| crystal | symmetry | functional | result |
|---|---|---|---|
| C1 Ge5 Si4 | Imm2 | r2SCAN | unit-cell edge length a 3.758 Å; unit-cell edge length b 3.803 Å; lattice parameter c 26.85 Å; crystallographic density Dx 4.220 g/cm³; average nearest-neighbor distance ⟨dNN⟩ 2.288 Å; shortest bond length from Ge to its first coordination sphere 2.189 Å |
| Ca1 Cu2 O6 Zn3 | P31m | r2SCAN | polycrystalline shear wave velocity 1.741 km/s; Debye temperature derived from elastic moduli 254.8 K |